the gas-phase dissociative electron attachment e⁻ + ZnF(NH2) → Zn(NH2)⁻ + F by r2SCAN-D4//ωB97X-D3(BJ) (remark: not checked against measurements) → thermodynamic energy threshold E_thr at 0 K 4.22 eV
gas-phase ion-pair formation e⁻ + IrMeF2 → IrF2⁻ + CH3⁺ + e⁻ by CCSD(T)//ωB97X-D3(BJ) (remark: not checked against measurements) → thermodynamic energy threshold E_thr at 0 K 9.57 eV
the gas-phase dissociative ionization e⁻ + NbI5 → NbI4 + I⁺ + 2 e⁻ by ωB97M-V//ωB97X-D3(BJ) (remark: not checked against measurements; far from the other functionals; includes a large, rough spin-orbit shift) → thermodynamic energy threshold E_thr at 0 K 11.36 eV
OH⁺ + LaI₂ + 2e⁻ fragmentation channel of gas-phase LaI₂(OH) under electron impact by r2SCAN-D4//ωB97X-D3(BJ) (remark: not checked against measurements) → thermodynamic energy threshold E_thr at 0 K 18.38 eV
dissociative electron attachment to gas-phase Ta(OH) giving Ta⁻ + OH by B2GP-PLYP-D3(BJ)//ωB97X-D3(BJ) (remark: not checked against measurements; spin-contaminated; an atom's spin-orbit lowering may be too small) → thermodynamic energy threshold E_thr at 0 K 4.90 eV
gas-phase dissociative ionization e⁻ + SnCl3(NHtBu) → SnCl3 + NHtBu⁺ (rearranged) + 2 e⁻ by ωB97M-V//ωB97X-D3(BJ) (remark: not checked against measurements) → thermodynamic energy threshold E_thr at 0 K 7.80 eV
the gas-phase dissociative ionization e⁻ + Ru(allyl)I(CO)3 → Ru(allyl)(CO)3⁺ + I + 2 e⁻ by B2GP-PLYP-D3(BJ)//ωB97X-D3(BJ) (remark: not checked against measurements) → thermodynamic energy threshold E_thr at 0 K 9.40 eV
the gas-phase ion-pair formation e⁻ + NHEt → MeCH=NH⁺ + H⁻ + e⁻, parent molecule: ethylaminyl radical by CCSD(T)//ωB97X-D3(BJ) (remark: not checked against measurements) → thermodynamic energy threshold E_thr at 0 K 9.87 eV
gas-phase dissociative electron attachment e⁻ + InMe(AsH3) → In(AsH3) + CH3⁻ by B2GP-PLYP-D3(BJ)//ωB97X-D3(BJ) (remark: not checked against measurements) → thermodynamic energy threshold E_thr at 0 K 2.28 eV
reaction CF₃CHF(g) + e⁻ → CF₃⁺(g) + CHF(g) + 2e⁻, parent molecule: 1,2,2,2-tetrafluoroethyl radical by PBE0-D3(BJ)//ωB97X-D3(BJ) (remark: not checked against measurements) → thermodynamic energy threshold E_thr at 0 K 13.15 eV
the gas-phase ion-pair formation e⁻ + SrCl2 → SrCl⁺ + Cl⁻ + e⁻ by r2SCAN-D4//ωB97X-D3(BJ) (remark: not checked against measurements) → thermodynamic energy threshold E_thr at 0 K 6.83 eV
dissociative (e,2e) reaction of gas-phase GaH₂Cl leading to neutral GaHCl and the H⁺ ion by r2SCAN-D4//ωB97X-D3(BJ) (remark: not checked against measurements) → thermodynamic energy threshold E_thr at 0 K 16.80 eV
gas-phase dissociative ionization e⁻ + Ni(CO)3(NCMe) → Ni(CO)3⁺ + MeCN + 2 e⁻, NCMe: acetonitrile by PBE0-D3(BJ)//ωB97X-D3(BJ) (remark: not checked against measurements; the double hybrid and the other functionals disagree) → thermodynamic energy threshold E_thr at 0 K 8.45 eV
the gas-phase dissociative ionization e⁻ + CH2CN → CH2C⁺ + N + 2 e⁻, parent molecule: cyanomethyl radical by PBE0-D3(BJ)//ωB97X-D3(BJ) (remark: not checked against measurements) → thermodynamic energy threshold E_thr at 0 K 17.86 eV
the gas-phase dissociative ionization e⁻ + TaOBr → TaO⁺ + Br + 2 e⁻ by PBE0-D3(BJ)//ωB97X-D3(BJ) (remark: not checked against measurements; a ground state's spin is unsure) → thermodynamic energy threshold E_thr at 0 K 11.70 eV
gas-phase dissociative ionization e⁻ + SiCl2(NEt2) → SiCl(NEt2) + Cl⁺ + 2 e⁻ by PBE0-D3(BJ)//ωB97X-D3(BJ) (remark: not checked against measurements) → thermodynamic energy threshold E_thr at 0 K 15.82 eV